Calculated properties

Compound & Space group & Case & Theory & Remark & Result \\
\hline
In-Ga-Zn oxide (amorphous, 3:2:1 metal atomic ratio) & - & O atom (bonded to 3 In and 1 Ga; 2.64 Å from the defect) at interstitial H (charge +1; as a hydroxyl; nearest metals Ga at 2.5 Å, In at 2.6 Å, Ga at 2.6 Å, In at 2.7 Å and In at 2.8 Å) & HSE06 on r2SCAN geometries & such values missed their lab check; a learned potential made the glass & C_Q(¹⁷O) 2.65 MHz \\
the gas-phase oxidative addition Ir(EtCp)(CO) + CH4 → IrH(EtCp)(CH3)(CO) & - & - & r2SCAN-D4//ωB97X-D3(BJ) & the same calculation in ωB97M-V missed its lab check on transition metals' reaction enthalpies; strong spin-orbit coupling is left out & ΔH$_{r}$(T = 298 K) -154.1 kJ/mol \\
amorphous InGaZnO4 (cooled at 3 K/ps) & - & O atom (bonded to 2 In, 1 Ga and 1 Zn; to 2 In and 1 Ga without the defect; 3.72 Å from the defect) at interstitial H (charge +1; as a hydroxyl; nearest metals Zn at 2.3 Å, Zn at 2.4 Å, Zn at 2.5 Å, Ga at 2.6 Å and In at 2.9 Å) & HSE06 on r2SCAN geometries & such values missed their lab check; a learned potential made the glass; includes a lasting rearrangement of the glass & C_Q(¹⁷O) -1.66 MHz \\
monoclinic HfO2 & P21/c & S on O's site next to interstitial H, charge 0, spin 1/2, on the O site with 3 Hf at a mean 2.08 Å, about C1 symmetry, nucleus: O with 3 Hf at 2.08 to 2.12 Å, 4.16 Å from the atom with the most spin & PBEsol on HSE06 geometries & this charge is never the stable one & ¹⁷O A$_{iso}$ -13.5 MHz; axial component of the ¹⁷O hyperfine tensor, (A∥ − A$_{iso}$)/2 -4.58 MHz; oxygen-17 quadrupole coupling constant (QCC) -1.08 MHz; Voronoi atomic spin population ρ 0.032 electrons \\
zinc blende GaAs & - & calcium substituting for gallium, charge-state-specific ground-state geometry & DD-r2SCAN & - & elastic dipole P at charge -1, Fermi level at the valence band maximum, with P$_{ij}$ = P δ$_{ij}$ (positive for expansion of the host) 10.0 eV \\
the aqueous cleavage of the Sn-O bond of Sn(OH)3-OSn(OH)3 (a cluster model of SnO2) by H2PO4⁻ & - & 3 further explicit waters, etchant at 1 mol/L, a path on which the metal first binds the new group & ωB97M-V/SMD//B3LYP-D4 & this method missed its lab check; includes the metal's uptake of water; the metal may hold too few waters; forms with a further bridge, which can be much lower, were left out & Gibbs free energy of the reactant complex relative to the separated reactants at 25 °C -91.6 kJ/mol; Gibbs free energy of the first transition state (Sn-O bond formation) relative to the separated reactants at 25 °C -81.5 kJ/mol; ΔG of the intermediate vs. separated reactants (bond intact, new ligand other than H2O on the metal, 25 °C) -127.0 kJ/mol; relative free energy of the product complex (PC) at 25 °C, with the sum of the isolated reactants set to zero -90.4 kJ/mol \\
the reaction 1/2 [Cu(iPr-amd)]2(g) + 1/2 Al(CH3)3(g) → Cu(s) + 1/2 Al(iPr-amd)(CH3)2(g) + 1/2 HiPr-amd(g) + 1/4 C2H4(g) & - & HiPr-amd: N,N'-diisopropylacetamidine, iPr-amd: N,N'-diisopropylacetamidinate & ωB97M-V with measured sublimation enthalpies & this method missed its lab check & heat of reaction at 298 K (ΔH) -1.08 eV \\
bare CoSi2(111), ending in a Si-Co-Si trilayer & - & ordered monolayer of the carboxylic acid C11H5F17O2 (R-COOH → RCOO* + ½ H2, R = 1H,1H,2H,2H-perfluorodecyl), molecular coverage 3.28 nm⁻², 2 per periodic cell & optB88-vdW on rev-vdW-DF2 geometries & this kind of calculation missed its lab check; such changes were mostly too negative; noisy by about 0.05 eV & work function shift relative to the uncoated surface -0.30 eV \\
a Ge dangling bond (backed by three O) near the interface of GeO2 on Ge(110) & - & 2.0 Å into the amorphous GeO2 from interface 2 & DFT-HSE06 & one site in one model & total spin magnetisation in charge state -1 0.00 μ_B; shortest bond length of the Ge atom, to O, charge state -1 1.845 Å; IAO charge on the germanium atom (q = -1) 0.81 e \\
reaction AlCpI* → Al(Cp)* + I* on Al-terminated D023-ZrAl3(110) & - & - & RPBE//rev-vdW-DF2 & this method puts whole depositions too far uphill & ΔE$_{rxn}$ (species adsorbed separately) -0.37 eV \\
Ti$_{5}$Si$_{3}$ & P6$_{3}$/mcm & iron substituting for titanium, lowest-energy inequivalent site, rich limits bounded by the elemental phases or spontaneous vacancy formation, competing compounds not considered & PBEsol on r2SCAN geometries & not checked against measurements & solution energy of Fe under Ti-rich conditions, relative to bulk Fe 0.61 eV; solution energy of Fe under Si-rich conditions, relative to bulk Fe -0.74 eV \\
vitreous Al$_{3}$O$_{3}$N & - & reaction Al-O + HCl → Al-Cl + H-O of one molecule with one Al-O bond, minimum over the sampled bonds of this type & rev-vdW-DF2 on r2SCAN+rVV10 geometries & the same calculation in r2SCAN+rVV10 missed its lab check on reaction energies; a learned potential made the glass; the search is unsure in glasses with a metal; the attacked bond doesn't fully break & reaction energy relative to the gas-phase molecule and the pristine glass (negative = exothermic) 0.39 eV \\
clean (10$\bar{1}$0) facet of AlN & - & ordered monolayer of the thiol C7H8S (R-SH → RS* + H*, R = benzyl, H* on a surface anion), molecular coverage 4.32 nm⁻², 2 per periodic cell & r2SCAN+rVV10 on rev-vdW-DF2 geometries & not checked against measurements & per-molecule reaction energy ΔE$_{r}$ (from the uncoated surface and gaseous reactant, ΔE$_{r}$ < 0 favorable) -3.52 eV \\
clean (001) face of TiSi$_{2}$ in the C54 structure & - & C atom (bonded to 3 H and N; C-N 1.47 Å; one of 3 alike) of intact adsorbed W(NtBu)2(NMe2)2, at a coverage of 0.64/nm² & PBEsol ΔSCF on r2SCAN+rVV10 geometries & not checked against measurements; the thin slab distorts; the surface is metastable, as it has a lower form; partly dissociated, with a bond stretched by over 18%; a bond of the surface opens & core-level C 1s binding-energy shift (relative to C bonded to 3 H and N in gaseous W(NtBu)2(NMe2)2, after adding the adsorbate-free surface's work function) -1.84 eV \\
SiO2 & - & recoiling Si atom, α-quartz structure, bonded to 4 O, 180-atom cell at 0 K, kicked along [0.27 -1 0.73 -0.64], 49° from pointing at a bonded neighbour, on a line that passes 1.2 Å from the O atom 3.3 Å ahead & r2SCAN molecular dynamics & this method missed its lab check in oxides; may depend on what counts as a vacant site & TDE for Frenkel pair production (PKA or any other atom) 53.8 eV \\
phosphorus on Al sites in the Al$_{3}$Sc(111) / N-terminated WC-type TaN(0001) coincidence interface & - & most compressed Al site substituted (one solute per 0.87 nm²), 1:4 commensurate cells, misorientation 0°, TaN strains -1.6% and -1.6% & DFT-r2SCAN & not checked against measurements; an idealized interface, with no sites tried inside the TaN & E$_{seg}$ vs. substitutional solute in bulk Al$_{3}$Sc (E$_{seg}$ < 0: segregation favored) 0.33 eV \\
H_i in the interfacial region of Al$_{2}$O$_{3}$ on Ge(001) & - & 0.3 Å into the Ge from interface 2, the lower (001) face of Ge against Al2O3, bonded to 1 O at charge +1, bonded to 1 O at charge -1 & DFT-HSE06 & one site in one model; its rebonding leaves an atom further out short of a bond; this method missed its lab check & Fermi-contact term A$_{iso}$ for Ge-73, atom of highest spin density, q = 0 -112.1 MHz \\
ordered Hf$_{0.5}$Zr$_{0.5}$O$_{2}$ & Pc & aluminum–hydrogen defect pair (Al$_{Zr}$–H$_{i}$), polar orthorhombic phase, Hf and Zr in alternate (001) planes, charge +1, spin 1/2, about C1 symmetry, nucleus: O with 1 H at 0.98 Å, 1 Al at 1.93 Å, 1 Hf at 2.37 Å and 1 Zr at 2.61 Å, 2.76 Å from the atom with the most spin & PBEsol on HSE06 geometries & a lower, rearranged state exists & ¹⁷O A$_{iso}$ -3.92 MHz; axial component of the ¹⁷O hyperfine tensor, (A∥ − A$_{iso}$)/2 -4.55 MHz; oxygen-17 quadrupole coupling constant (QCC) -4.45 MHz; Voronoi atomic spin population ρ 0.025 electrons \\
H-terminated Si(110) (one H per surface Si atom) & - & etch step Cl2(g) → Cl (held as an anion, near the surface but with no covalent bond to it) + Cl (on the site's neighbour Si), with the surface's Si-Si parted, and Si-H formed (the first reaction of Cl2 near the Si-Si chain bond of (*Si)(*SiH)2SiH), 1.25 nm² slab model & r2SCAN+rVV10 & the path was followed in a higher electronic state & change in the slab's outward dipole per simulation cell from the unreacted surface to the products before desorption -1.64 e Å \\
O vacancy near the a-Al$_{2}$O$_{3}$/ZnO(11$\bar{2}$0) interface & - & 2.1 Å deep in the a-Al$_{2}$O$_{3}$ layer measured from interface 1, bonded to 3 Al & DFT-r2SCAN & one site in one model; shallow levels aren't counted; a lower structure may be missing & stable charge from the valence band maximum to the conduction band minimum of ZnO 2 e \\
clean (110) facet of RuAl & - & ordered monolayer of the thiol C12H26S (R-SH → RS* + ½ H2, R = dodecyl), molecular coverage 5.32 nm⁻², 2 per periodic cell & rev-vdW-DF2 & r2SCAN+rVV10's magnetism here may be an artefact & tail gauche bond count 0 per cell; average number of bonds between adsorbate and surface, N$_{b}$ 2 per molecule; avg. bond length, adsorbate S to substrate Ru 2.35 Å \\
SiF$_{3}$–OSi(OH)$_{3}$ + H2O (aqueous Si–O cleavage, SiO$_{2}$ cluster model) & - & 1 extra explicit H2O, pure water, associative mechanism & DLPNO-CCSD(T)/CBS//B3LYP-D4 plus ωB97M-V/SMD solvation & this method missed its lab check; the vibrations don't confirm a saddle & Gibbs free energy of TS3 (H transfer) relative to the separated reactants at 25 °C 62.9 kJ/mol \\
Ni(CH3NC(CH3)NCH2)(Me-amd) adsorbed on Al-terminated Ni2Al3(10-11) & - & Me-amd: N,N'-dimethylacetamidinate & rev-vdW-DF2 & - & d$_{min}$(Ni–Al), adsorbate Ni to surface Al 2.34 Å; d$_{min}$(C–Al), adsorbate C to surface Al 2.04 Å; d$_{min}$(N–Al), adsorbate N to surface Al 1.93 Å; maximum C-N bond length within the adsorbate 1.51 Å; longest C–C bond in the adsorbed species 1.52 Å; maximum Ni-N bond length within the adsorbate 2.11 Å \\
gas-phase proton-transfer reaction Ta(NH$_{2}$)$_{3}$Cl$_{2}$ + NH$_{3}$ → Ta(NH$_{2}$)$_{4}$Cl + HCl & - & - & ωB97M-V//ωB97X-D3(BJ) & - & κ$_{Eckart}$ (highest TS, 100 °C) 1; κ$_{Eckart}$ (highest TS, 200 °C) 1; κ$_{Eckart}$ (highest TS, 300 °C) 1; κ$_{Eckart}$ (highest TS, 400 °C) 1 \\
the reaction AlCl3I* → AlCl2I* + Cl* on Al/Cu-terminated θ-CuAl2(101) & - & - & rev-vdW-DF2 & this method puts whole depositions too far uphill & ΔE$_{rxn}$ (species adsorbed separately) -0.52 eV \\
cubic La$_{2}$O$_{3}$ & Ia$\bar{3}$ & hydrogen substituting for oxygen, chemical potentials referenced to the elemental phases & r2SCAN with HSE06 band edges & not checked against measurements & defect formation energy at mid-gap 3.70 eV; favoured charge state with the Fermi energy at the middle of the band gap 1 e \\
amorphous In2O3 & - & In atom (neighbours O at 2.07, 2.09, 2.17, 2.18 and 2.30 Å; nearest metal In at 3.14 Å; 5.12 Å from the defect) at an O vacancy with one H 3.3 Å away (charge 0; as H on metal; the missing O was bonded to 3 In; the metals nearest to the vacant site are In at 1.6 Å, In at 2.1 Å, In at 2.4 Å, In at 3.1 Å and In at 3.8 Å) & LAK on r2SCAN geometries & a learned potential made the glass; this form is never the stable one in HSE06 & atomic s spin population ρ$_{s}$ in the PAW sphere 0.004 electrons; p contribution to the atom's net spin in its projector augmented-wave (PAW) sphere 0.002 electrons; d-orbital spin population in the atom's PAW sphere 0.001 electrons \\
single Ir interstitial in amorphous SiO$_{2}$ containing one OH group for every six Si atoms & - & charge state q = +1, lowest-energy site per supercell, averaged over supercells & DFT-r2SCAN & this method missed its lab check; the glass is a bond-switching model & d$_{min}$(Ir–X), X = any neighbouring atom 1.54 Å \\
vacancy-compensated Mg-doped HfO$_{2}$ (monoclinic, P21/c) with 6.25% Mg on cation sites and 3.12% vacancies on O sites & - & in-plane lattice fixed to the polar phase's (001) plane at -2% biaxial strain, most stable orientation of this phase, one Hf$_{30}$Mg$_{2}$O$_{62}$ special quasirandom structure & DFT-PBEsol & not checked against measurements & smallest pseudocubic lattice constant 4.923 Å; intermediate pseudo-cubic cell parameter 5.099 Å; longest pseudocubic lattice parameter 5.349 Å \\
T-phase (P42/nmc) HfO$_{2}$ (101) film with 6 layers of metal ions and vacuum on both sides & - & indexed on a 3.6 × 3.6 × 5.2 Å cell, with 2 H2O taken up on each face, doped with 2 Gd for Hf and 1 O vacancy per 45 Å² cell, dopants in the second cation layer at the face with the lower vacuum level before doping & one-shot HSE06 on r2SCAN+rVV10 orbitals and geometries & the same calculation in r2SCAN+rVV10 missed its lab check; the doped film is only metastable with the dopants in the middle & dopant segregation energy relative to the middle of the slab (negative = favorable) 0.023 eV per Gd \\
V_As–2H complex near the Al$_{2}$O$_{3}$/As-terminated GaAs(001) interface & - & top interface Al$_{2}$O$_{3}$/GaAs(001) with As termination, no. 1, 0.7 Å on the GaAs side & DFT-HSE06 & one site in one model; this method missed its lab check & Fermi-contact term A$_{iso}$ for Ga-69, atom of highest spin density, q = 0 1775.0 MHz \\
cubic zinc-blende Al$_{0.75}$Sc$_{0.25}$N with 2.08% of the cations substituted by Mg and 2.08% by Si & - & zero pressure, one Al$_{34}$Sc$_{12}$SiMgN$_{48}$ SQS & r2SCAN+rVV10 & - & average effective coordination number of Al 4.0; average bond distance of Al to its bonded neighbors 1.906 Å; average effective coordination number of Sc 4.0; average bond distance of Sc to its bonded neighbors 2.064 Å; average effective coordination number of Mg 4.0; average bond distance of Mg to its bonded neighbors 2.048 Å \\